Formula	Symmetry	Method	Result
PaTe	R$\bar{3}$m	r²SCAN	E$_{f}$ -0.79 eV per atom
Ba$_{3}$In$_{9}$BiTe$_{2}$	I4/mmm	a learned potential, on a structure that the potential relaxed and DFT didn't	mean atomic volume of the structure optimised with a machine-learned potential and not with DFT 31.99 Å3/atom; formation energy from a machine-learning potential on its own relaxed structure without DFT relaxation -0.679 eV per atom; MLIP energy above competing phases (MLIP-relaxed structure, no DFT relaxation) 33 meV per atom